Computed values

DFT-PBE predicts that the zirconium cobalt silicide ZrCo₂Si₅ [Cmmm] has a ΔH_f of -0.54 eV atom⁻¹.

DFT-HSE06 predicts that the barium strontium tin selenide BaSr₂SnSe₄ [P4/mmm] has a computed direct gap E_g^dir of 1.06 eV.

the free ion's multiplets gives europium(III) phosphate [I4₁/amd] a μ_eff (free f ion, 300 K) of 3.1 μB.

DFT-r2SCAN gives NiRh [I41/amd] a largest local moment of 0.96 μB, a saturation magnetic polarisation J_s of 0.78 T, an abs((N_↑ − N_↓)/(N_↑ + N_↓)) at E_F of 18 % and a magnetic energy difference ΔE = E_other − E_FM (lowest-energy other order) of 13 meV per magnetic atom.

r²SCAN+rVV10 predicts that the sodium lanthanum selenide NaLaSe₂ [R3̄m] has an atomic volume of 28.0 Å^3/atom.

DFT-HSE06 gives Cs₃(SO₄)F [P4̄3m] an atomic volume of 23.7 Å^3/atom.

DFT-PBE gives La3Co2Ta2O12 [P1] a computed band gap of 0.00 eV.

DFT-r2SCAN predicts that the calcium ytterbium magnesium silicide CaYb₂Mg₃Si₃ [Amm2] has a net magnetization of 0.00 Bohr magnetons per atom.

DFT-PBE predicts that TmSI [Pmmn] has an atomic volume of 37.6 Å^3/atom.

an independent-particle absorption spectrum (PBE, shifted to HSE06's gap) gives monoclinic terbium sesquioxide (gap: HSE06, wavelength: 589, thickness: 500) (remark: 4f levels left out) a computed absorption onset offset E_onset − E_g of 0.25 eV, a polarization-dependent absorption edge shift of 0.24 eV, a linear absorption coefficient at a wavelength of 589 nm of 0.00 per μm, a maximum theoretical power conversion efficiency (PCE) of a solar absorber layer 500 nm thick of 0.0 %, an index of refraction n for 589 nm light of 2.05 and a birefringence at 589 nm of 0.043. In the lab, Tb2O3 (Ia-3) shows a refractive index of 1.94 (ceramic).

DFT-PBE predicts that intermetallic TiNi₅ [P6/mmm] has a ρ_calc of 7.67 g/cm³, a cohesive energy (E_coh) of 4.97 eV atom⁻¹ and a total density of states (TDOS) at E_F of 1.27 per eV per atom.

r²SCAN+rVV10 gives the ruthenium niobium telluride Ru₃Nb₃Te₈ [R3] a ΔH_f of -0.38 eV atom⁻¹.